{"formula": "amorphous InGaZnO4", "case": "H atom (neighbours Zn at 1.61 Å (which has 2 O), Zn at 1.65 Å (3 O); nearest O at 2.50 and 2.52 Å) at an O vacancy holding one H (charge -1; as H on metal; the missing O was bonded to 2 In and 2 Zn; nearest metals Zn at 1.8 Å, Zn at 2.0 Å, In at 2.1 Å, In at 2.6 Å and Zn at 3.8 Å)", "xc": "LAK on r2SCAN geometries", "remark": "such values missed their lab check, which had only other elements; a learned potential made the glass; it may ionize in a larger cell; metals trap two of the electrons, and in HSE06 such forms are almost never as stable as charge +1", "electric quadrupole coupling constant C_Q of the ²H nucleus [MHz]": 0.094, "η_Q": 0.11}